{"compound": "W2MnB2", "space_group": "Cmmm, #65", "method": "r²SCAN", "magnetic moment per atom [Bohr magnetons per atom]": 0.00}